First-principles data

With ωB97M-V//ωB97X-D3(BJ), we obtain for gaseous MoCl(OH)⁻ (sextet, anion of: chloro(hydroxo)molybdenum) a ΔE_elec (quartet − sextet) of 0.23 eV. With PBE0-D3(BJ)//ωB97X-D3(BJ), we obtain for gaseous WH2⁺ (sextet, rearranged, cation of: tungsten dihydride) a ΔE_elec (quartet − sextet) of 0.31 eV. Calculations on gaseous Mo(CO)2⁺ (sextet, cation of: dicarbonylmolybdenum) with PBE0-D3(BJ)//ωB97X-D3(BJ) yield a ΔE_elec (quartet − sextet) of 0.05 eV. Calculations on gaseous Mo(CO)(PMe3)⁺ (sextet, cation of: carbonyl(trimethylphosphine)molybdenum) with ωB97M-V//ωB97X-D3(BJ) yield a ΔE_elec (quartet − sextet) of 0.23 eV. Calculations on gaseous MoCl(NH2)⁻ (sextet, anion of: amidochloromolybdenum) with B2GP-PLYP-D3(BJ)//ωB97X-D3(BJ) (remark: a ground state's spin is unsure) yield a ΔE_elec (quartet − sextet) of 0.17 eV. Calculations on gaseous Mo(PMe3)⁻ (sextet, anion of: (trimethylphosphine)molybdenum) with r2SCAN-D4//ωB97X-D3(BJ) (remark: the quartet is spin-contaminated, so the true gap may differ much) yield a ΔE_elec (quartet − sextet) of 0.29 eV. Calculations on gaseous CoOI2 (name: diiodooxocobalt) with r2SCAN-D4//ωB97X-D3(BJ) (remark: a ground state's spin is unsure; an electronic state is unsure) yield a ΔE_elec (quartet − sextet) of -0.56 eV. Calculations on gaseous MoF(OH)⁻ (sextet, anion of: fluoro(hydroxo)molybdenum) with ωB97M-V//ωB97X-D3(BJ) (remark: a ground state's spin is unsure) yield a ΔE_elec (quartet − sextet) of -0.15 eV. Calculations on gaseous Fe(acac) (name: (acetylacetonato)iron) with r2SCAN-D4//ωB97X-D3(BJ) (remark: a ground state's spin is unsure) yield a ΔE_elec (quartet − sextet) of 0.16 eV. With B2GP-PLYP-D3(BJ)//ωB97X-D3(BJ), we obtain for gaseous Fe(OH) (name: hydroxoiron) (remark: the quartet is spin-contaminated, so the true gap may differ much; a ground state's spin is unsure) a ΔE_elec (quartet − sextet) of 0.27 eV. Calculations on gaseous Mo(Me-amd) (name: (N,N'-dimethylacetamidinato)molybdenum) with ωB97M-V//ωB97X-D3(BJ) (remark: the quartet is spin-contaminated, so the true gap may differ much) yield a ΔE_elec (quartet − sextet) of 0.28 eV. Calculations on gaseous MnOCl⁺ (sextet, rearranged, cation of: chlorooxomanganese) with ωB97M-V//ωB97X-D3(BJ) (remark: the quartet is spin-contaminated, so the true gap may differ much; a ground state's spin is unsure) yield a ΔE_elec (quartet − sextet) of 0.32 eV. Calculations on gaseous RuS⁺ (sextet, cation of: ruthenium monosulfide) with r2SCAN-D4//ωB97X-D3(BJ) (remark: a ground state's spin is unsure) yield a ΔE_elec (quartet − sextet) of 0.22 eV. Calculations on gaseous Mo(CO)(N2)⁺ (sextet, cation of: carbonyl(dinitrogen)molybdenum) with B2GP-PLYP-D3(BJ)//ωB97X-D3(BJ) yield a ΔE_elec (quartet − sextet) of 0.59 eV. With PBE0-D3(BJ)//ωB97X-D3(BJ), we obtain for gaseous CoS2 (name: cobalt disulfide) (remark: the quartet is spin-contaminated, so the true gap may differ much; a ground state's spin is unsure) a ΔE_elec (quartet − sextet) of 0.03 eV. With B2GP-PLYP-D3(BJ)//ωB97X-D3(BJ), we obtain for gaseous MoHCl⁺ (sextet, rearranged, cation of: chlorohydridomolybdenum) a ΔE_elec (quartet − sextet) of 0.52 eV. With PBE0-D3(BJ)//ωB97X-D3(BJ), we obtain for gaseous WHCl⁻ (sextet, anion of: chlorohydridotungsten) a ΔE_elec (quartet − sextet) of 0.52 eV. With ωB97M-V//ωB97X-D3(BJ), we obtain for gaseous FeO(OH)2⁻ (sextet, anion of: dihydroxooxoiron) a ΔE_elec (quartet − sextet) of 0.24 eV. With PBE0-D3(BJ)//ωB97X-D3(BJ), we obtain for gaseous WI2⁻ (sextet, anion of: tungsten diiodide) a ΔE_elec (quartet − sextet) of 0.82 eV. Calculations on gaseous WF (name: tungsten monofluoride) with r2SCAN-D4//ωB97X-D3(BJ) yield a ΔE_elec (quartet − sextet) of 0.57 eV. Calculations on gaseous Fe(O2CH)2⁺ (sextet, cation of: bis(formato)iron) with ωB97M-V//ωB97X-D3(BJ) yield a ΔE_elec (quartet − sextet) of 0.36 eV. Calculations on gaseous NbCl⁻ (sextet, anion of: niobium monochloride) with PBE0-D3(BJ)//ωB97X-D3(BJ) (remark: a ground state's spin is unsure) yield a ΔE_elec (quartet − sextet) of 0.29 eV. With PBE0-D3(BJ)//ωB97X-D3(BJ), we obtain for gaseous WBr2⁻ (sextet, anion of: tungsten dibromide) (remark: a ground state's spin is unsure) a ΔE_elec (quartet − sextet) of 0.53 eV. Calculations on gaseous MoEtCl⁻ (sextet, rearranged, anion of: chloro(ethyl)molybdenum) with ωB97M-V//ωB97X-D3(BJ) yield a ΔE_elec (quartet − sextet) of 0.27 eV.